Computed values

[scalar-relativistic ωB97M-V] isolated neutral Cd–Ir atom pair, lowest state found, head-on (180° c.m. scattering), c.m. energies (remark: not checked against measurements): r_min(E = 300 eV) = 0.986 Å, r_min(E = 1000 eV) = 0.744 Å, r_min(E = 3000 eV) = 0.548 Å
[scalar-relativistic PBE0] isolated neutral N–Ir atom pair, lowest state found, head-on (180° c.m. scattering), c.m. energies (remark: not checked against measurements): r_min(E = 300 eV) = 0.666 Å, r_min(E = 1000 eV) = 0.4667 Å, r_min(E = 3000 eV) = 0.3146 Å
[scalar-relativistic ωB97M-V] an isolated pair of neutral Zr and Rh atoms, lowest electronic state found, head-on collision, by centre-of-mass energy (remark: not checked against measurements): r_min(E = 1 eV) = 1.653 Å, r_min(E = 3 eV) = 1.604 Å, r_min(E = 10 eV) = 1.492 Å, r_min(E = 30 eV) = 1.333 Å, r_min(E = 100 eV) = 1.115 Å, r_min(E = 300 eV) = 0.905 Å
[scalar-relativistic ωB97M-V] isolated neutral Ni–Hf atom pair, lowest state found, head-on (180° c.m. scattering), c.m. energies (remark: not checked against measurements): r_min(E = 300 eV) = 0.845 Å, r_min(E = 1000 eV) = 0.641 Å, r_min(E = 3000 eV) = 0.4671 Å
[scalar-relativistic r2SCAN] an isolated pair of neutral Cu and Ta atoms, lowest electronic state found, head-on collision, by centre-of-mass energy (remark: not checked against measurements; lacks spin-orbit coupling, which matters here): r_min(E = 1 eV) = 1.803 Å, r_min(E = 3 eV) = 1.706 Å, r_min(E = 10 eV) = 1.526 Å, r_min(E = 30 eV) = 1.314 Å, r_min(E = 100 eV) = 1.071 Å
[scalar-relativistic Hartree-Fock] isolated neutral Ca–Cs atom pair, lowest state found, head-on (180° c.m. scattering), c.m. energies (remark: not checked against measurements): r_min(E = 1 eV) = 3.276 Å, r_min(E = 3 eV) = 2.594 Å, r_min(E = 10 eV) = 2.032 Å, r_min(E = 30 eV) = 1.612 Å, r_min(E = 100 eV) = 1.206 Å, r_min(E = 300 eV) = 0.893 Å
[scalar-relativistic r2SCAN] isolated neutral Al–Ta atom pair, lowest state found, head-on (180° c.m. scattering), c.m. energies (remark: not checked against measurements): r_min(E = 300 eV) = 0.777 Å, r_min(E = 1000 eV) = 0.550 Å, r_min(E = 3000 eV) = 0.3816 Å
[scalar-relativistic PBE0] an isolated pair of neutral Rb and Bi atoms, lowest electronic state found, head-on collision, by centre-of-mass energy (remark: not checked against measurements; lacks spin-orbit coupling, which matters here): r_min(E = 1 eV) = 2.520 Å, r_min(E = 3 eV) = 2.264 Å, r_min(E = 10 eV) = 1.916 Å, r_min(E = 30 eV) = 1.605 Å, r_min(E = 100 eV) = 1.270 Å
[scalar-relativistic r2SCAN] isolated neutral N–P atom pair, lowest state found, head-on (180° c.m. scattering), c.m. energies (remark: not checked against measurements): r_min(E = 1000 eV) = 0.3116 Å, r_min(E = 3000 eV) = 0.1813 Å
[scalar-relativistic MP2] an isolated pair of neutral Cr and Nb atoms, lowest electronic state found, head-on collision, by centre-of-mass energy (remark: not checked against measurements; less sure, as one determinant describes the pair poorly; far from CCSD(T), as second order isn't enough): r_min(E = 1 eV) = 1.375 Å, r_min(E = 3 eV) = 1.354 Å
[scalar-relativistic CCSD(T)] an isolated pair of neutral As and Au atoms, lowest electronic state found, head-on collision, by centre-of-mass energy (remark: not checked against measurements): r_min(E = 1000 eV) = 0.685 Å, r_min(E = 3000 eV) = 0.505 Å
[scalar-relativistic MP2] isolated neutral B–La atom pair, lowest state found, head-on (180° c.m. scattering), c.m. energies (remark: not checked against measurements): r_min(E = 1 eV) = 1.609 Å, r_min(E = 3 eV) = 1.522 Å, r_min(E = 10 eV) = 1.343 Å, r_min(E = 30 eV) = 1.131 Å, r_min(E = 100 eV) = 0.868 Å, r_min(E = 300 eV) = 0.628 Å
[scalar-relativistic PBE0] isolated neutral Ca–Mn atom pair, lowest state found, head-on (180° c.m. scattering), c.m. energies (remark: not checked against measurements): r_min(E = 1000 eV) = 0.4935 Å, r_min(E = 3000 eV) = 0.3301 Å
[scalar-relativistic CCSD(T)] an isolated pair of neutral Cu atoms, lowest electronic state found, head-on collision, by centre-of-mass energy (remark: not checked against measurements): r_min(E = 1 eV) = 1.680 Å, r_min(E = 3 eV) = 1.590 Å, r_min(E = 10 eV) = 1.420 Å, r_min(E = 100 eV) = 0.976 Å
[scalar-relativistic r2SCAN] an isolated pair of neutral V and Ta atoms, lowest electronic state found, head-on collision, by centre-of-mass energy (remark: not checked against measurements; r2SCAN's free V atom has a configuration that isn't the lowest in CCSD(T); lacks spin-orbit coupling, which matters here): r_min(E = 1 eV) = 1.597 Å, r_min(E = 3 eV) = 1.537 Å, r_min(E = 10 eV) = 1.417 Å, r_min(E = 30 eV) = 1.252 Å, r_min(E = 100 eV) = 1.035 Å
[scalar-relativistic r2SCAN] isolated neutral Nb–Lu atom pair, lowest state found, head-on (180° c.m. scattering), c.m. energies (remark: not checked against measurements): r_min(E = 1 eV) = 1.887 Å, r_min(E = 3 eV) = 1.786 Å, r_min(E = 10 eV) = 1.608 Å, r_min(E = 30 eV) = 1.406 Å, r_min(E = 100 eV) = 1.153 Å, r_min(E = 300 eV) = 0.929 Å
[scalar-relativistic LDA] an isolated pair of neutral Ar and Zr atoms, lowest electronic state found, head-on collision, by centre-of-mass energy (remark: not checked against measurements): r_min(E = 1 eV) = 2.134 Å, r_min(E = 3 eV) = 1.921 Å, r_min(E = 10 eV) = 1.649 Å, r_min(E = 30 eV) = 1.369 Å, r_min(E = 100 eV) = 1.062 Å, r_min(E = 300 eV) = 0.805 Å
[scalar-relativistic LDA] isolated neutral Se–Rb atom pair, lowest state found, head-on (180° c.m. scattering), c.m. energies (remark: not checked against measurements): r_min(E = 1 eV) = 2.022 Å, r_min(E = 3 eV) = 1.909 Å, r_min(E = 10 eV) = 1.687 Å, r_min(E = 30 eV) = 1.417 Å, r_min(E = 100 eV) = 1.119 Å, r_min(E = 300 eV) = 0.852 Å
[scalar-relativistic PBE0] an isolated pair of neutral Ne and P atoms, lowest electronic state found, head-on collision, by centre-of-mass energy (remark: not checked against measurements): r_min(E = 1000 eV) = 0.3494 Å, r_min(E = 3000 eV) = 0.2145 Å
[scalar-relativistic CCSD(T)] isolated neutral Ni–Bi atom pair, lowest state found, head-on (180° c.m. scattering), c.m. energies (remark: not checked against measurements; lacks spin-orbit coupling, which matters here; less sure, as one determinant describes the pair poorly): r_min(E = 1 eV) = 1.925 Å, r_min(E = 3 eV) = 1.811 Å
[scalar-relativistic r2SCAN] isolated neutral O–Fe atom pair, lowest state found, head-on (180° c.m. scattering), c.m. energies (remark: not checked against measurements): r_min(E = 1000 eV) = 0.3755 Å, r_min(E = 3000 eV) = 0.2335 Å
[scalar-relativistic MP2] isolated neutral Ar–Au atom pair, lowest state found, head-on (180° c.m. scattering), c.m. energies (remark: not checked against measurements): r_min(E = 1 eV) = 2.209 Å, r_min(E = 3 eV) = 1.924 Å, r_min(E = 10 eV) = 1.637 Å, r_min(E = 30 eV) = 1.378 Å, r_min(E = 100 eV) = 1.093 Å, r_min(E = 300 eV) = 0.854 Å
[scalar-relativistic CCSD(T)] isolated neutral F–Ga atom pair, lowest state found, head-on (180° c.m. scattering), c.m. energies (remark: not checked against measurements): r_min(E = 1 eV) = 1.295 Å, r_min(E = 3 eV) = 1.257 Å, r_min(E = 10 eV) = 1.165 Å, r_min(E = 30 eV) = 1.025 Å, r_min(E = 100 eV) = 0.822 Å, r_min(E = 300 eV) = 0.604 Å
[scalar-relativistic ωB97M-V] an isolated pair of neutral Sr and Zr atoms, lowest electronic state found, head-on collision, by centre-of-mass energy (remark: not checked against measurements): r_min(E = 1 eV) = 2.419 Å, r_min(E = 3 eV) = 2.074 Å, r_min(E = 10 eV) = 1.770 Å, r_min(E = 30 eV) = 1.485 Å, r_min(E = 100 eV) = 1.179 Å, r_min(E = 300 eV) = 0.909 Å
[scalar-relativistic Hartree-Fock] an isolated pair of neutral F and Ne atoms, lowest electronic state found, head-on collision, by centre-of-mass energy (remark: not checked against measurements): r_min(E = 1000 eV) = 0.2948 Å, r_min(E = 3000 eV) = 0.166 Å
[scalar-relativistic ωB97M-V] an isolated pair of neutral B and Os atoms, lowest electronic state found, head-on collision, by centre-of-mass energy (remark: not checked against measurements): r_min(E = 1000 eV) = 0.4186 Å, r_min(E = 3000 eV) = 0.2738 Å
[scalar-relativistic PBE0] system of two uncharged Mo atoms in free space, lowest state found, head-on (180° c.m. scattering), c.m. energies (remark: not checked against measurements): r_min(E = 1 eV) = 1.646 Å, r_min(E = 3 eV) = 1.587 Å, r_min(E = 10 eV) = 1.472 Å, r_min(E = 30 eV) = 1.317 Å, r_min(E = 100 eV) = 1.107 Å, r_min(E = 300 eV) = 0.901 Å
[scalar-relativistic PBE0] isolated neutral Ag–Cd atom pair, lowest state found, head-on (180° c.m. scattering), c.m. energies (remark: not checked against measurements): r_min(E = 1 eV) = 2.156 Å, r_min(E = 3 eV) = 1.988 Å, r_min(E = 10 eV) = 1.749 Å, r_min(E = 30 eV) = 1.506 Å, r_min(E = 100 eV) = 1.224 Å, r_min(E = 300 eV) = 0.960 Å
[scalar-relativistic LDA] isolated neutral Na–Pt atom pair, lowest state found, head-on (180° c.m. scattering), c.m. energies (remark: not checked against measurements): r_min(E = 300 eV) = 0.761 Å, r_min(E = 1000 eV) = 0.538 Å, r_min(E = 3000 eV) = 0.3706 Å
[scalar-relativistic PBE0] an isolated pair of neutral Kr and Sn atoms, lowest electronic state found, head-on collision, by centre-of-mass energy (remark: not checked against measurements): r_min(E = 1 eV) = 2.422 Å, r_min(E = 3 eV) = 2.149 Å, r_min(E = 10 eV) = 1.826 Å, r_min(E = 30 eV) = 1.523 Å, r_min(E = 100 eV) = 1.195 Å, r_min(E = 300 eV) = 0.929 Å
[scalar-relativistic LDA] isolated neutral Cu–Mo atom pair, lowest state found, head-on (180° c.m. scattering), c.m. energies (remark: not checked against measurements): r_min(E = 1 eV) = 1.753 Å, r_min(E = 3 eV) = 1.664 Å, r_min(E = 10 eV) = 1.491 Å, r_min(E = 30 eV) = 1.280 Å, r_min(E = 100 eV) = 1.031 Å, r_min(E = 300 eV) = 0.810 Å
[scalar-relativistic Hartree-Fock] isolated neutral La–Lu atom pair, lowest state found, head-on (180° c.m. scattering), c.m. energies (remark: not checked against measurements): r_min(E = 1000 eV) = 0.748 Å, r_min(E = 3000 eV) = 0.552 Å